Simulation summary

With PBEsol on HSE06 geometries, we obtain for the point defect Ir_Si in 4H-SiC [P6_3mc] (4H polytype, charge -1, spin 1, on the hexagonal site of Si, about Cs symmetry, nucleus: Si with 4 C at 1.84 to 1.89 Å, 3.12 Å from the atom with the most spin) (remark: the ground state is unsure) a Voronoi spin population of the atom of 0.025 electrons.

Calculations on In_Si-Cr_i in diamond cubic Si [Fd-3m] (charge +1, spin 2, about Cs symmetry, nucleus: Si with 4 Si at 2.32 to 2.36 Å, 4.84 Å from the atom with the most spin, mean of 2 alike) with PBEsol on HSE06 geometries yield a Voronoi spin population of the atom of 0.021 electrons.

Calculations on Sr on Hf's site in HfO2 [Pca21] (charge -1, spin 1/2, about C1 symmetry, nucleus: Hf with 7 O at 2.02 to 2.27 Å, 4.0 Å from the atom with the most spin) with DD-PBE0 on HSE06 geometries (remark: this charge is never the stable one; the electron may be partly the host's own) yield a Voronoi spin population of the atom of 0.009 electrons.

With PBEsol on HSE06 geometries, we obtain for O_P-Zn_Ga in zinc-blende GaP (charge -1, spin 1/2, about Cs symmetry, nucleus: Ga with 3 P at 2.38 to 2.39 Å, with the most spin) (remark: this charge is never the stable one) a Voronoi spin population of the atom of 0.306 electrons.

Calculations on the point defect Mn_Zr in monoclinic ZrO2 [P2_1/c] (charge -1, spin 2, about C1 symmetry, nucleus: Mn with 6 O at 1.89 to 2.28 Å, part of the defect and with the most spin) with r2SCAN on HSE06 geometries yield a Voronoi spin population of the atom of 3.792 electrons.

With HSE, we obtain for N on O's site next to Zr on Al's site in α-Al2O3 [R-3c] (charge +1, spin 1/2, about C1 symmetry, nucleus: Al with 5 O at 1.81 to 2.03 Å and 1 N at 1.93 Å, 1.93 Å from the atom with the most spin) a Voronoi spin population of the atom of 0.000 electrons, a net s-electron spin within the atom's projector augmented-wave sphere of -0.003 electrons, a l = 1 component of the spin population in the atom's PAW sphere of -0.003 electrons and a d-orbital spin population in the atom's PAW sphere of 0.001 electrons.

Calculations on Si_Hf-V_O in hafnium zirconium oxide (HfZrO4) [Pc] (polar orthorhombic phase, Hf and Zr in alternate (001) planes, charge +1, spin 1/2, on the O site with 2 Hf and 2 Zr at a mean 2.19 Å, about C1 symmetry, nucleus: Zr with 6 O at 2.06 to 2.27 Å, 3.4 Å from the atom with the most spin) with PBEsol on HSE06 geometries (remark: this charge is never the stable one) yield a Voronoi spin population of the atom of 0.166 electrons.

With r2SCAN on HSE06 geometries, we obtain for P_Si-Y_Hf in HfSiO4 [I4_1/amd] (charge -1, spin 1/2, about C1 symmetry, nucleus: Y with 8 O at 2.22 to 2.41 Å, part of the defect, 3.79 Å from the atom with the most spin) (remark: this charge is never the stable one) a Voronoi spin population of the atom of 0.001 electrons.